First-principles data

rigid-ion Morse (force field) gives orthorhombic Ca2SnO4 (Pbam, No. 55) (remark: without LO-TO splitting) a top optical phonon of 724 cm⁻¹.
GGA-PBE gives orthorhombic Ba3CrAsSb2 (Cmce, No. 64) a largest spin moment on one atom of 3.030 μB.
GLLB-SC predicts that monoclinic Mg2Zn2SeTe3 (Pm, No. 6) (+3% isotropic strain within the (001) plane) has a hole mass (harmonic mean over directions) of 0.410 m_e.
GGA-PBEsol gives trigonal Sr2PH (P3m1, No. 156) (remark: doubtful) a hole mass (harmonic mean over directions) of 4.283 m_e.
MACE-MPA-0 (machine-learned potential) predicts that GeSnSTe (P4/mmm) has an energy of formation of -0.20 eV per atom.
r²SCAN+rVV10 gives cubic Li2TlAl (Fm-3m, No. 225) (remark: doubtful) a lowest optical phonon at the zone centre (negative if imaginary) of 126.6 cm⁻¹.
PET-OMat-S+D3(BJ) (machine-learned potential) gives Hf3ZrO8 (Amm2) (-0.75% biaxial strain in the (001) plane) a volume of 11.0 Å³ per atom.
GGA-PBEsol predicts that BaSrTi2O6 (P4/mmm) has an elastic constant C33 of 332.4 GPa, an elastic constant C44 of 118.1 GPa, a Poisson's ratio (Hill average) of 0.239, a longitudinal speed of sound in a polycrystal of 7.689 km/s, a transverse speed of sound in a polycrystal of 4.504 km/s and an elastic Debye temperature of 646.1 K.